DFT results

Hf2TiRh2NiAl3 in Amm2, #38, neutral Al-on-Rh antisite defect (AlRh), 27-atom cell, from the pure elements
functional: mBEEF
remark: doubtful: it includes the strain energy of another functional's geometry
formation energy: 1.49 eV